First-principles data

At the PBE0-D3(BJ)/SMD//B3LYP-D4 level, the aqueous cleavage of the Al-N bond of [Al(OH)3-NH2]⁻ (a cluster model of AlN in an alkali) by F⁻ (3 additional explicit H₂O, etchant at 1 mol L⁻¹, path starting with binding of the new group at the metal center) (remark: this method missed its lab check; continuum solvation is poor at so high a charge; the metal has fewer neighbors than in many solids, so may react far more easily than its film; the metal may hold too few waters; ωB97M-V's barriers on metals are below measured ones) shows an effective activation Gibbs energy at 25 °C (maximum rise above the lowest preceding minimum, reactants included) of 47.8 kJ/mol and a lg(k/s⁻¹) per bond from Eyring theory at 25 °C and c(etchant) = 1 mol/L of 4.4.

According to r²SCAN-D4/SMD//B3LYP-D4, the aqueous cleavage of the Si-O bond of Si(C3H7)(OH)2-OSiH3 (a cluster model of a low-k film or a silane's monolayer) by water (3 additional explicit water molecules, pure water, associative pathway, not the lowest one found) (remark: this method missed its lab check) has an effective activation Gibbs energy at 25 °C (maximum rise above the lowest preceding minimum, reactants included) of 100.1 kJ/mol.

According to PBE0-D3(BJ)/SMD//B3LYP-D4, the oxidative attack of peracetic acid on the Ge–Si bond of GeF3–SiH3 (a cluster mimicking SiGe) in aqueous medium (microsolvated by 3 additional H2O, etchant at 1 M, multistep oxidative route, not the lowest identified) (remark: this method missed its lab check; rough, as a constrained structure stands in for a saddle; ωB97M-V's barriers for Ge and SiGe are far above those from measured etch rates) has an effective activation Gibbs energy at 25 °C (maximum rise above the lowest preceding minimum, reactants included) of 53.7 kJ/mol.

According to LC-ωPBE-D3(BJ)/SMD//B3LYP-D4, aqueous Si-O scission with HF as the etching species (Si(OH)3-OSiH3 cluster for SiO2) (3 additional explicit water molecules, 1 M etchant, associative mechanism) (remark: this method missed its lab check) has an effective activation Gibbs energy at 25 °C (maximum rise above the lowest preceding minimum, reactants included) of 59.0 kJ/mol and a lg(k/s⁻¹) per bond from Eyring theory at 25 °C and c(etchant) = 1 mol/L of 2.5.

At the r²SCAN-D4/SMD//B3LYP-D4 level, the aqueous reaction of water with the SiGe model cluster Si(GeH3)2(OH)-GeH3 that breaks the Si–Ge bond (pure water, 3 explicit water molecules added, via the associative pathway) (remark: this method missed its lab check; a lower path may exist; ωB97M-V's barriers for Ge and SiGe are far above those from measured etch rates) shows an effective activation Gibbs energy at 25 °C (maximum rise above the lowest preceding minimum, reactants included) of 81.5 kJ/mol and a log10 of the Eyring rate constant per bond (s⁻¹) in pure water at 25 °C of -1.5.

According to PBE0-D3(BJ)/SMD//B3LYP-D4, the aqueous oxidation of the Si-H bond of Si(SiH3)2F-H (a cluster model of silicon) by peracetic acid (3 further explicit waters, etchant at 1 mol/L, multistep oxidation) (remark: this method missed its lab check) has an effective activation Gibbs energy at 25 °C (maximum rise above the lowest preceding minimum, reactants included) of 71.3 kJ/mol and a lg(k/s⁻¹) per bond from Eyring theory at 25 °C and c(etchant) = 1 mol/L of 0.3.

According to r²SCAN-D4/SMD//B3LYP-D4, the aqueous cleavage of the Si-N bond of Si(NHSiH3)2(OH)-NHSiH3 (a cluster model of silicon nitride) by water (3 further explicit waters, in pure water, direct path with no adduct) (remark: this method missed its lab check; ωB97M-V's Si-N barriers are far below those from measured etch rates) has an effective activation Gibbs energy at 25 °C (maximum rise above the lowest preceding minimum, reactants included) of 91.6 kJ/mol and a log10 of the Eyring rate constant per bond (s⁻¹) in pure water at 25 °C of -3.3.

At the LC-ωPBE-D3(BJ)/SMD//B3LYP-D4 level, the hydrolysis of the Si–F bond of Si(OH)2F-F in water (3 additional explicit water molecules, pure water, associative pathway, not the lowest one found) (remark: this method missed its lab check) shows an effective activation Gibbs energy at 25 °C (maximum rise above the lowest preceding minimum, reactants included) of 49.3 kJ/mol.